DFT results

Q: What does r²SCAN give for ThTeS [P-62m]?
A: The bulk modulus is 87 GPa.

Q: What does r²SCAN give for SrCu2GeSe2S2 [P3121]?
A: The bulk modulus is 58 GPa.